Computed values

According to r2SCAN+rVV10, a vacuum-separated Hf0.5Zr0.5O2 (100) slab containing 8 cation planes and constructed from the tetragonal structure (space group P42/nmc) (Miller indices referred to a 3.6 × 3.6 × 5.2 Å cell, alternating Hf and Zr planes, 1 HF adsorbed per 37 Å² cell on each surface) (remark: not checked against measurements; it may have no barrier to the lower form; sensitive to the arrangement of H; only metastable; the k-mesh can miss a band edge) has a mean electron affinity χ of the two faces, referenced to the bulk conduction band minimum of 2.83 eV.
According to r2SCAN, the oxygen vacancy with an added hydrogen atom near the interface of monoclinic HfO2(001) deposited on amorphous SiO2 (5.9 Å from interface 1 in m-HfO2) (remark: one site in one model; the passivant doesn't stay bonded at the defect; its depth differs with its charge; not checked against measurements) has a binding energy (positive if bound) relative to interstitial H 4.7 Å into the monoclinic HfO2 (Fermi level at the VBM of monoclinic HfO2) of -0.16 eV.
At the r2SCAN-D4/SMD//B3LYP-D4 level, the aqueous cleavage of the Si-H bond of Si-H on the dimer of a nine-atom cage cut from Si(100) and capped with H (a cluster model of silicon) by OH⁻ with N(CH3)4⁺ (3 further explicit waters, etchant at 1 mol/L, its parts already together, associative path) (remark: this method missed its lab check) shows a largest free energy barrier at 25 °C measured from the reactants or any preceding minimum of 52.8 kJ/mol and a common logarithm of the transition-state theory (TST) rate per bond per second with 1 molar pre-associated etchant at 25 °C of 3.5.
According to HSE06 on r2SCAN+rVV10 geometries, tetragonal P42/nmc Hf0.5Zr0.5O2 with Ti substituting 12.5% of the cations (+2% biaxial strain relative to the polar phase's (001) plane, lowest-energy orientation for this phase, one Hf14Zr14Ti4O64 SQS cell) (remark: not checked against measurements; the tetragonal cell is distorted, and is tetragonal only on average) has a top of the occupied states relative to that of the polar orthorhombic Pca2_1 film, anion-aligned of -0.08 eV and an anion-aligned conduction band edge, with the polar Pca21 film's conduction band edge as zero of 0.31 eV.
At the DD-r2SCAN level, a C–H defect pair (C_O–H_i) in α-alumina (R-3c, no. 167) (total magnetization (μB): 1 for q = 0, 0 for q = -1) (remark: such values missed their lab check) shows a lattice relaxation energy in charge state 0, starting from the relaxed structure of charge state -1 of 1.59 eV, a S (q = 0, from the q = -1 geometry) of 20, an effective harmonic phonon energy of the q = 0 potential energy curve in the 0/-1 configuration coordinate diagram of 72 meV, a lattice relaxation energy in charge state -1, starting from the relaxed structure of charge state 0 of 1.75 eV, a S (q = -1, from the q = 0 geometry) of 22 and an effective harmonic phonon energy of the q = -1 potential energy curve in the 0/-1 configuration coordinate diagram of 75 meV.
According to rev-vdW-DF2, an ordered monolayer of the silanetriol C12H28O3Si (O-H* + R-Si(OH)3 → O-Si(OH)2R* + H2O, R = dodecyl) on hydroxylated monoclinic-phase HfO2 (-111) bearing 2.3/nm² terminal OH and 2.3/nm² bridging OH (remark: this kind of calculation missed its lab check; the silanes aren't cross-linked; at one density or more, protons moved, so the layer isn't quite the equation's product; at one density or more, includes a rearrangement of the surface) has a surface coverage giving the lowest energy per molecule, out of 2.29 and 4.58 of 2.29 molecules/nm².
At the DD-PBE0 on HSE06 geometries level, an Al–Zn defect pair (Al_In–Zn_In) in cubic indium oxide (charge 0, spin 1/2, on the In site with 6 O at a mean 2.18 Å and the In site with 6 O at a mean 2.19 Å, about C1 symmetry, nucleus: Zn with 4 O at 2.01 to 2.14 Å, part of the defect, 2.65 Å from the atom with the most spin) (remark: a lower, rearranged state exists; the isotropic part lacks core polarization) shows a ⁶⁷Zn isotropic hyperfine interaction A_iso of -16.5 MHz and an axial component (A∥ − A_iso)/2 of the ⁶⁷Zn hyperfine tensor of 1.07 MHz.
At the r2SCAN+rVV10 with PBEsol's Born charges and ε∞ level, rutile TiO2 codoped with 1 Sc_Ti and 1 Sb_Ti per 16 f.u. (lowest-energy arrangement found, fully relaxed cell, space group Fmm2, ideal rutile cell axes a ≤ b, monodomain at 0 K, strain held fixed) (remark: this method missed its lab check; a very soft mode makes the permittivity uncertain along one axis; functionals disagree over twofold along one direction; functionals disagree on whether it's polar; the cell is polar, so this may be a frozen ferroelectric's response; its symmetry isn't settled; undoped rutile TiO2 comes out much too soft) shows a lowest principal static k-value of 740, an intermediate principal static dielectric constant of 1380 and a lower bound on the highest principal static permittivity of 1100.
According to HSE06, an In vacancy near the Al2O3/InP(001) interface with In termination (IF 1, upper cation-terminated (001) InP face against Al2O3, depth 1.2 Å in InP, NN: 2 O, 2 P) (remark: one site in one model; a metastable level; the defect moves or rebonds away from this site; this method missed its lab check) has a thermodynamic charge transition level ε(0/-1) referenced to the InP valence band maximum of 1.10 eV, an E_CBM(InP) − ε(0/-1) of 0.22 eV, a (0/-1) charge transition level above the VBM of amorphous Al2O3 of 2.82 eV and a (0/-1) charge transition level below the CBM of amorphous Al2O3 of 2.61 eV.
According to harmonic transition-state theory on r2SCAN+rVV10//rev-vdW-DF2, the reaction Rh(CH2CHCHCH2)(Cp)* → Rh(CH2CHCCH2)(Cp)* + H* on Rh(111) precovered with 12.7 H per nm² (slab cell with a surface area of 1.57 nm²) (remark: the same calculation in rev-vdW-DF2 missed its lab check on clean surfaces' barriers; the barrier may be too high, as the path starts above the reactants' lowest state; the slab's lower magnetic state isn't used; may be too fast, as any rise to the separated fragments isn't counted) has a log10(sr) at 300 °C, with sr the reactive sticking coefficient without blocking by the layer of 0.0.
At the PBEsol level, the band of the antisymmetric Si-N stretch of NH bonded to two Si (mixed with the Si-O stretch of OH bonded to Si; bend of OH bonded to Si; 11 modes per cell) on β-Si3N4(0001) with 6.0 OH/nm² and 6.0 NH/nm² (1.5 nm² per periodic cell) (remark: such values missed their lab check in r2SCAN+rVV10) shows an intensity-weighted mean harmonic frequency of 942 cm⁻¹.
At the r2SCAN with a full core hole level, an O atom (neighbours Zn at 1.91 Å (which has 3 O), Zn at 1.97 Å (4 O), In at 2.15 Å (5 O), Zn at 2.19 Å (5 O)) in a-In–Ga–Zn–O with cation ratio In:Ga:Zn = 2:1:1 (undefected host, quenched structure no. 7, broadening width 1 eV, energies corrected to reproduce the experimental peak in ZnO) (remark: such values missed their lab check; a learned potential made the glass) shows a leading-edge position of the O K-edge XAS at σ_abs = 0.25 Mb of 531.98 eV, a spectral centroid Ec of the oxygen K-edge absorption in the range 528 to 548 eV of 538.28 eV, a location of the 1st of 3 maxima in the O K-edge absorption cross-section of 533.6 eV, an energy of the 2nd of 3 peaks in the O K-edge XANES of 538.0 eV and an energy of the 3rd of 3 absorption maxima at the oxygen K edge of 542.3 eV.
According to HSE06 (relaxed in HSE06), oxygen vacancy in amorphous mixed In–Ta oxide, metal ratio In:Ta = 5:1 (remark: a learned potential made the glass; probably too shallow; leaves out levels buried in the valence band; some of its traps are shallow in r2SCAN, and may ionise in a larger cell) has a SD over sites of the filled KS defect level, q = 0 of 0.47 eV.
According to rev-vdW-DF2//r2SCAN+rVV10, a neutral N atom on Si's site in H/Si(001)-(2×1) with ε∥ = −1.5% (in-plane supercell area 2.29 nm²) (remark: r2SCAN+rVV10 missed its lab check; includes a rearrangement of the surface) has an E_seg, 9th → 1st (outermost) layer (negative if favorable) of -0.72 eV, a ΔE(9→3) between dimer rows, negative when favorable of 0.27 eV, an E_seg(9→3), site below a dimer row, negative = favourable of -0.46 eV, a fourth-layer segregation energy between the dimer rows, referenced to the ninth layer, negative if favourable of 0.17 eV, an E_seg(9→4), site below a dimer row, negative = favourable of -0.35 eV and an energy of the atom in the sixth layer relative to the ninth layer of 0.02 eV.
At the r2SCAN on HSE06 geometries level, a C–Mg defect pair (C_N–Mg_Al) in wurtzite aluminum nitride (P6_3mc, no. 186) (charge +1, spin 1/2, about C1 symmetry, nucleus: Al with 3 N at 1.86 to 1.88 Å and 1 C at 1.93 Å, 1.93 Å from the atom with the most spin) (remark: this charge is never the stable one) shows an aluminum-27 nuclear quadrupole coupling eQV_zz/h of 5.28 MHz and a site spin magnetisation (Voronoi-cell integration) of 0.004 electrons.
At the ωB97X-D3(BJ) level, gaseous RhH(EtCp)(SH) shows a permanent electric dipole moment (μ) of 4.21 D.
At the HSE06 on r2SCAN+rVV10 geometries level, polar orthorhombic (Pca21) ZrO2 with In on 6.25% of the cation sites and compensating vacancies on 1.56% of the O sites ((111) film at +2% biaxial strain, one quasi-random Zr30In2O63 cell, uniform polarization reversal with oxygen crossing the cation planes, through Pbcm) shows a calculated band gap (at the transition state) of 4.81 eV.
At the r2SCAN+rVV10//rev-vdW-DF2 level, Ru(dmpd)2* → Ru(CH3C(CH)CHC(CH2)CH3)(dmpd)* + H* on Ru(10-15) at 5.9 NH per nm² precoverage (1.69 nm² cell, dmpd: 2,4-dimethylpentadienyl) (remark: the same calculation in rev-vdW-DF2 missed its lab check on clean surfaces' barriers; the layer rearranges into a higher form than its reference, and a lower one may exist; the search may have missed a lower arrangement of the layer; it binds differently on the clean surface) shows a coverage-induced shift of the transition-state energy from its clean-surface value, both relative to the gas phase of 3.32 eV.
At the ωB97X-D3(BJ) level, the gas-phase oxidative addition TaHCp2 + HF → TaH2Cp2F shows a q_Hirshfeld(Ta) in the first reactant of 0.24 e, a r(F-H) for the reacting bond of reactant 2 of 0.93 angstrom, a MBO of the reacting F–H bond in reactant 2 of 0.97 and a F Hirshfeld charge (reactant 2) of -0.22 e.
According to r2SCAN, Be on Ga's site next to a vacancy of Ga in wurtzite GaN (P63mc) (net spin 2 μB at charge -2 and 1 μB at charge -3) (remark: the pair isn't bound at some charges) has a ΔQ (-2/-3) of 1.38 amu^½ Å and a largest atomic displacement between the -2 and -3 charge states of 0.08 angstrom.
According to rev-vdW-DF2, the reaction IrF6* → IrF5* + F* on Si-terminated IrSi(011) (axes b < a < c) precovered with 7.6 Si per nm² (1.57 nm² cell) (remark: this method missed its lab check on clean surfaces' barriers; the surface itself rearranges; further bonds break past the saddle) has a TS energy vs. gas-phase reactant of -5.80 eV.
According to PBEsol on r2SCAN geometries, an extra Pt atom in amorphous Al2O3 (charge +1, Fermi level at mid-gap, mean over cells' lowest sites) (remark: not checked against measurements; a learned potential made the glass) has a solution energy referenced to bulk Pt of 3.46 eV and a solution energy referenced to the isolated Pt atom of -2.95 eV.
At the r2SCAN+rVV10 level, the band of the bend of OH bonded to Si (the lower in wavenumber of 2 such; one mode per cell) at the reacting site after the step O-H* + SiMe3(NC4H8) → O-SiMe2(NC4H8)* + CH4 on α-cristobalite SiO2(101) with 4.9 single silanols per nm² (1.6 nm² cell) (remark: such values missed their lab check in r2SCAN+rVV10; the product may have lower forms) shows a harm. freq. of 1050 cm⁻¹ and a harmonic frequency with H replaced by D of 798 cm⁻¹.
At the HSE06 level, C on Al's site near the interface of amorphous Al2O3 on amorphous InGaZnO4 (0.1 Å into the amorphous Al2O3 from interface 2, at a site bonded to 4 O) (remark: one site in one model) shows a M_tot (spin) for charge state +1 of 0.00 μB, a closest-neighbor bond length of the C atom, to O, charge state +1 of 1.267 angstrom and an IAO charge on the carbon atom (q = +1) of 0.76 e.